near-interfacial O_i defect in an a-Al2O3/a-In3GaZn2O8 stack (in a-In3GaZn2O8, 2.8 Å from interface 1, bonded to 1 In, 1 O and 1 Zn for q = +2, to 1 Al, 2 In and 1 Zn for q = -2) was studied in HISS (remark: one site in one model; not converged with the cell's size; its depth differs with its charge; the same calculation in HSE06 missed its lab check), where its transition level above valence band of amorphous In3GaZn2O8 (0/-2) equals 2.06 eV.
zinc substituting for hafnium near the interface of amorphous HfO2 on amorphous In3GaZn2O8 (within a-In3GaZn2O8, 0.1 Å beyond interface 1, first shell of 6 O) was studied in r²SCAN (remark: one site in one model; a metastable level in HSE06; the glass itself may hold the carrier; the same calculation in HSE06 missed its lab check), where its transition level above valence band of amorphous In3GaZn2O8 (-1/-2) equals 0.31 eV.